Simulation summary

Task: estimate the r2SCAN result for MnZr24W7N48 [Cm, no. 8].
Answer: bulk modulus 187 GPa